## orthorhombic Sn3ZnO4 in #38
BEEF-vdW results
reciprocal of the direction-averaged inverse hole effective mass: 0.853 m_0

## Y2PdAuAl4 in Amm2
PBEsol results
compression modulus: 104 GPa

## hexagonal TaMoC2 in #174, neutral Mo monovacancy (VMo) (3-fold site), 36-atom simulation cell, with respect to the elemental phases
PBEsol results
E_f: 4.28 eV

## hexagonal YInO3 (yttrium indium oxide) in #185, substitutional Gd on the Y site (GdY) (site 2 of 2), sublattice concentration 1/6
r2SCAN+SOC results
net μ_spin per cell: 6.975 μB
largest local magnetic moment (spin contribution): 6.728 μB
largest absolute orbital contribution to an atom's magnetic moment: 0.003 μB

## orthorhombic La2Pd3AuP4 in #21, substitutional As on the P site (AsP) (site 2 of 3), sublattice concentration 1/12
HSE06 results
remark: doubtful: it includes the strain energy of another functional's geometry
substitutional energy: 0.16 eV

## orthorhombic CsPO3 (cesium metaphosphate) in #62, neutral O monovacancy (VO) (2-fold site), 40-atom simulation cell, with respect to the elemental phases
r2SCAN+D3(BJ) results
E_f: 4.22 eV

## tetragonal HfRh4Zn2Si in #123, substitutional Ge on the Si site (GeSi), sublattice concentration 1/4
OFR2 results
remark: doubtful: it includes the strain energy of another functional's geometry
substitutional energy: 0.63 eV

## monoclinic Pt3TeSe3S2 in #8
r2SCAN+D3(BJ) results
ΔH_f: -0.44 eV per atom

## HfTi2N in Cmmm
MACE-MPA-0 (machine-learned potential) results
modulus of rigidity (Hill average): 73.15 GPa
polycrystalline Young's modulus (Hill): 188.3 GPa
isotropic Poisson ratio (VRH): 0.287
isotropic aggregate V_P: 5.536 km/s
speed of sound (shear waves, polycrystal): 3.026 km/s
Debye temperature from elastic wave velocities: 407.6 K

## infinite-layer SrCuO2 in #123, substitutional Sb on the Cu site (SbCu), 25% Sb doping
HSE06 results
remark: doubtful: the average over energy may be far from the value at the Fermi level itself, and can even change the other way
density of states within about 0.4 eV of the Fermi energy: 0.048 states/eV per atom

## BeSe, As substituting for Se in a sheet, 3.12% As
r2SCAN results
thickness d from the bottommost to the topmost atom: 3.202 Å
average nearest-neighbor distance at the 4-coordinate dopant site: 2.251 Å
change in the in-plane area per atom: -0.327 %

## beta-zirconium monosilicide, substitutional Bi on the Si site (BiSi), sublattice concentration 1/12
LDA results
remark: doubtful: it includes the strain energy of another functional's geometry
substitutional energy: 2.93 eV